{"formula": "rearranged clean β-Ga₂O₃(010) + 10.2 adsorbed HF per nm²", "case": "reaction HF(g) → HF(surface, split or whole), in-plane supercell area: 1.37 nm2", "xc": "RPBE//r²SCAN+rVV10", "remark": "not checked against measurements; a rebuilt layer, which a real surface needn't reach", "mean reaction energy (from zero up to this coverage) [eV]": -1.01, "mean reaction energy (from 7.3 per nm² up to this coverage) [eV]": -0.87}
{"formula": "initially bare Ru(10-10), after adsorbing 6.5 O per nm²", "case": "reaction H2O(g) → O(surface) + H2(g), 0.92 nm² cell", "xc": "r²SCAN+rVV10", "remark": "this method missed its lab check; r2SCAN+rVV10's magnetism here may be an artefact", "mean reaction energy (from zero up to this coverage) [eV]": -0.38}
{"formula": "initially bare anatase TiO2(101), after replacing 0.9 O per nm² by S", "case": "reaction O(surface) + 1/2 S2(g) → S(surface) + 1/2 O2(g), 1.16 nm² cell", "xc": "HSE06//r²SCAN+rVV10", "remark": "not checked against measurements", "mean reaction energy (from zero up to this coverage) [eV]": 1.90}
{"formula": "originally bare MgO(100) in which 5.7 O per nm² were replaced by 2 F apiece", "case": "reaction O(surface) + 2 HF(g) → 2 F(surface) + H2O(g), in-plane supercell area: 1.41 nm2", "xc": "HSE06//r²SCAN+rVV10", "remark": "not checked against measurements; a rebuilt layer, which a real surface needn't reach", "mean reaction energy (from zero up to this coverage) [eV]": -2.23, "mean reaction energy (from 2.8 per nm² up to this coverage) [eV]": -2.45}
{"formula": "Si(111), with one H on each top Si atom, after replacing 5.2 H per nm² by Br", "case": "reaction H(surface) + 1/2 Br2(g) → Br(surface) + 1/2 H2(g), 1.15 nm² cell", "xc": "r²SCAN+rVV10", "remark": "this method missed its lab check on metals", "mean reaction energy (from zero up to this coverage) [eV]": -1.42}
{"formula": "rearranged configuration of F-bearing a-HfO₂ after HF adsorption at 6.7 molecules/nm²", "case": "reaction HF(g) → HF(surface, split or whole), in-plane supercell area: 1.20 nm2", "xc": "RPBE//r²SCAN+rVV10", "remark": "not checked against measurements; a rebuilt layer, which a real surface needn't reach; one patch of a glass that a learned potential made", "mean reaction energy (from zero up to this coverage) [eV]": -0.68, "mean reaction energy (from 5.0 per nm² up to this coverage) [eV]": -0.51}
{"formula": "AlN(10-10), with one OH on each top Al and one H on each top N, after replacing 4.3 OH per nm² by F", "case": "reaction OH(surface) + 1/2 F2(g) → F(surface) + 1/2 O2(g) + 1/2 H2(g), in-plane supercell area: 0.93 nm2", "xc": "r²SCAN+rVV10", "remark": "not checked against measurements; the starting surface has a lower form", "mean reaction energy (from zero up to this coverage) [eV]": -0.79}
{"formula": "initially bare NiAl(110), after adsorbing 8.7 N per nm²", "case": "reaction 1/2 N2(g) → N(surface), 0.92 nm² cell", "xc": "r²SCAN+rVV10", "remark": "this method missed its lab check; a rebuilt layer, which a real surface needn't reach; r2SCAN+rVV10's magnetism here may be an artefact; this coverage is unstable against its neighbours, or a lower structure was missed", "mean reaction energy (from zero up to this coverage) [eV]": -0.43, "mean reaction energy (from 4.3 per nm² up to this coverage) [eV]": -0.53}